Formula  Symmetry  Case  Functional  Result
YSc2GaN4  R3m  R3m chemical order, 20% hetero-pairs  SevenNet-l3i5 (machine-learned potential)  volume 11.9 Å³/atom
Pt3PdGeSi3  Pm  +4.5% (100) biaxial strain, out-of-plane dimension fixed  PET-OMat-S (machine-learned potential)  energy relative to the unstrained cell 55.69 meV/atom; mean in-plane stress, positive in tension 11.04 GPa